Formula	Space group	System	Method	Result	observed
Y6UO12	R-3	-	r2SCAN meta-GGA	mass density 5.98 g cm⁻³; energy relative to competing phases -24 meV/atom; E_coh per atom 7.22 eV/atom	-
spinel ZnGa2O4	Fd-3m, #227	-	DFT (PBEsol)	mass density 6.16 g cm⁻³; energy relative to competing phases -60 meV/atom	density 6.17 g/cm³ (spinel, single crystal)
copper mercury zinc oxide CuHg8Zn7O16	P-1, #2	-	r²SCANh	mass density 9.46 g cm⁻³; energy relative to competing phases 74 meV/atom	-
In11Sb3O24	P1, #1	-	r2SCAN meta-GGA	mass density 7.17 g cm⁻³; energy relative to competing phases 18 meV/atom; E_coh per atom 4.46 eV/atom	-
half-Heusler HfNiPb	-	-	r2SCAN meta-GGA	mass density 12.67 g cm⁻³; energy relative to competing phases -49 meV/atom; E_coh per atom 5.03 eV/atom	-
Zr3Ti2Si3	P63/mcm	-	r2SCAN meta-GGA	mass density 5.37 g cm⁻³; energy relative to competing phases -4 meV/atom; E_coh per atom 5.95 eV/atom; N(EF) 0.40 per eV per atom	-
La-Cu-Ga compound LaCu2Ga2	I4/mmm, #139	-	r²SCAN+rVV10	mass density 7.41 g cm⁻³; energy relative to competing phases 17 meV/atom; E_coh per atom 4.19 eV/atom; N(EF) 0.54 per eV per atom	-
Sc6Se5S	C2/m	-	r2SCAN meta-GGA	mass density 4.80 g cm⁻³; energy relative to competing phases 14 meV/atom; E_coh per atom 5.20 eV/atom; N(EF) 0.12 per eV per atom	-
Pb15TaTe24	P1	-	r²SCANh	mass density 7.27 g cm⁻³; energy relative to competing phases 125 meV/atom	-
copper titanium telluride Cu2TiTe3	C2/m, #12	-	r2SCAN meta-GGA	mass density 6.51 g cm⁻³; energy relative to competing phases -20 meV/atom; E_coh per atom 3.70 eV/atom	-
cobalt gallium nitride CoGa35N36	P3m1, #156	-	r2SCAN meta-GGA	mass density 6.09 g cm⁻³; energy relative to competing phases 20 meV/atom; E_coh per atom 4.46 eV/atom	-
Ni-Al compound Ni4Al	P4/mmm, #123	-	r2SCAN meta-GGA	mass density 7.99 g cm⁻³; energy relative to competing phases 8 meV/atom; E_coh per atom 4.77 eV/atom; N(EF) 0.70 per eV per atom	-
Tb32CuPo31	Pm-3m, #221	-	r²SCAN+rVV10	mass density 9.65 g cm⁻³; energy relative to competing phases 53 meV/atom; N(EF) 0.56 per eV per atom	-
hafnium indium boride Hf2InB	P63/mmc, #194	spin-paired calculation	r2SCAN meta-GGA	mass density 10.56 g cm⁻³; E_coh per atom 5.84 eV/atom; N(EF) 0.483 per eV per atom	-
potassium silver titanium fluoride K24Ag7TiF48	P-1, #2	-	r2SCAN meta-GGA	mass density 3.33 g cm⁻³; energy relative to competing phases 1 meV/atom; E_coh per atom 3.60 eV/atom	-
scheelite-type CaMoO4	I41/a	no spin	r2SCAN meta-GGA	mass density 4.27 g cm⁻³; E_coh per atom 5.93 eV/atom	CaMoO4 (powellite, I41/a): density 4.23 g/cm³ (specific gravity of mineral)
mercury indium telluride Hg3In2Te6	C2, #5	-	r²SCAN+rVV10	mass density 6.95 g cm⁻³; energy relative to competing phases 2 meV/atom; E_coh per atom 2.35 eV/atom	-
lutetium bismuth molybdenum oxide Lu16Bi15MoO48	R3, #146	-	r2SCAN meta-GGA	mass density 9.46 g cm⁻³; energy relative to competing phases 80 meV/atom; E_coh per atom 5.60 eV/atom	-
zinc beryllium sulfide Zn3BeS4	R3m, #160	-	r2SCAN meta-GGA	mass density 3.78 g cm⁻³; energy relative to competing phases 37 meV/atom; E_coh per atom 3.51 eV/atom	-
cerium mercury oxide Ce3HgO	Pm-3m, #221	-	r²SCAN+rVV10	mass density 8.99 g cm⁻³; energy relative to competing phases 12 meV/atom; E_coh per atom 4.74 eV/atom; N(EF) 1.22 per eV per atom	-
Ac3SnSe2	C2/c	-	r²SCAN+rVV10	mass density 7.73 g cm⁻³; energy relative to competing phases -8 meV/atom; E_coh per atom 5.18 eV/atom; N(EF) 0.32 per eV per atom	-
magnesium zinc selenide Mg4ZnSe5	R3m, #160	-	r2SCAN meta-GGA	mass density 3.63 g cm⁻³; energy relative to competing phases 13 meV/atom; E_coh per atom 3.43 eV/atom	-
niobium silicide NbSi	Fm-3m, #225	-	r2SCAN meta-GGA	mass density 5.92 g cm⁻³; E_coh per atom 5.79 eV/atom; N(EF) 0.63 per eV per atom	-
stannite-type Cu2HgGeS4	-	-	r²SCAN+rVV10	mass density 5.59 g cm⁻³; energy relative to competing phases -1 meV/atom; E_coh per atom 3.54 eV/atom	density 5.5339 g/cm³ (low-temperature tetragonal, calculated from X-ray cell)